Computed values

r2SCAN + T-matrix and Boltzmann transport gives Hf on Si's site in beta-Si3N4 (space group P63/m) (charge -2, no free-carrier scattering, 1e20 defects/cm³, averaged over directions) (remark: this method missed its lab check on dopants that give free carriers; the defect's scattering is probably a little low; this method makes the pure crystal's conductivity far too high) a Δ(1/κ) at 300 K of 16 m K/kW.